Simulation summary

When the Sc_Hf–v_O center in ordered Hf0.5Zr0.5O2 (space group Pc) (polar orthorhombic phase, Hf and Zr in alternate (001) planes, charge -1, on the O site with 2 Hf at 2.13 to 2.25 Å and 2 Zr at 2.13 to 2.26 Å, atom: Sc with 6 O at 2.06 to 2.25 Å, part of the defect) is calculated with HSE06 ΔSCF on r2SCAN geometries (remark: such values missed their lab check, which had only other elements), the Sc 2p binding energy minus that of scandium substituting for hafnium in charge state -1 is -1.11 eV.

We ran HSE06 ΔSCF on r2SCAN geometries on the Sc_Mg–v_Mg center in MgO (charge -1, atom: Sc with 6 O at 2.03 to 2.19 Å, part of the defect) (remark: such values missed their lab check, which had only other elements) and found that its Sc 2p binding energy minus that of scandium substituting for magnesium in charge state +1 is -0.93 eV.

When the Sc_Ga–F_i center in GaN (charge -1, atom: Sc with 1 F at 1.97 Å and 4 N at 2.09 to 2.15 Å, part of the defect) is calculated with r2SCAN ΔSCF (remark: such values missed their lab check, which had only other elements), the Sc 2p binding energy minus that of scandium substituting for gallium in charge state 0 is -0.31 eV, the initial-state contribution to the Sc 2p core-level shift relative to substitutional Sc on the Ga site in charge state 0 is -0.33 eV and the Sc 2p XPS shift due to final-state effects (referenced to scandium substituting for gallium in the 0 charge state) is 0.02 eV.

When Sc on Zr's site next to a vacancy of O in monoclinic ZrO2 (space group P21/c) (charge +1, on the O site with 3 Zr at 2.05 to 2.16 Å, atom: Sc with 6 O at 2.06 to 2.25 Å, part of the defect) is calculated with r2SCAN ΔSCF (remark: such values missed their lab check, which had only other elements), the Sc 2p binding energy minus that of scandium substituting for zirconium in charge state -1 is 0.40 eV, the initial-state contribution to the Sc 2p core-level shift relative to substitutional Sc on the Zr site in charge state -1 is 0.43 eV and the Sc 2p XPS shift due to final-state effects (referenced to scandium substituting for zirconium in the -1 charge state) is -0.03 eV.

When B on Al's site next to Sc on Al's site in wurtzite AlN (space group P63mc) (charge 0, atom: Sc with 4 N at 2.03 to 2.08 Å, part of the defect) is calculated with PBEsol ΔSCF on r2SCAN geometries (remark: such values missed their lab check, which had only other elements), the Sc 2p binding energy minus that of scandium substituting for aluminum in charge state 0 is 0.03 eV.

When Sc on Si's site next to Si on C's site in 4H-SiC (space group P63mc) (4H polytype, charge +1, on the Si site with 4 C at 1.88 to 1.89 Å and the C site with 4 Si at 1.88 to 1.90 Å, atom: Sc with 3 C at 2.13 to 2.17 Å and 1 Si at 2.58 Å, part of the defect) is calculated with HSE06 ΔSCF on r2SCAN geometries (remark: such values missed their lab check, which had only other elements), the Sc 2p binding energy minus that of scandium substituting for silicon in charge state -1 is 1.61 eV.

When the Nb_Hf–Sc_Hf center in monoclinic HfO2 (charge 0, atom: Sc with 7 O at 2.06 to 2.27 Å, part of the defect) is calculated with HSE06 ΔSCF on r2SCAN geometries (remark: such values missed their lab check, which had only other elements), the Sc 2p binding energy minus that of scandium substituting for hafnium in charge state -1 is 0.34 eV.

We ran r2SCAN ΔSCF on the F_O–F_O center in bixbyite Sc2O3 (charge -2, atom: Sc with 4 O at 2.05 to 2.27 Å and 1 F at 2.13 Å, 1.9 Å from the defect) (remark: such values missed their lab check, which had only other elements) and found that its Sc 2p binding energy shift with respect to the corresponding site in the pristine bulk is -3.09 eV, its ΔEB(Sc 2p) relative to the perfect-crystal Sc site average is -3.12 eV, its Sc 2p BE shift due to initial-state effects, relative to the same lattice site in the pristine bulk is -1.48 eV and its final-state term of the Sc 2p CLS (referenced to the equivalent site in the defect-free bulk) is -1.61 eV.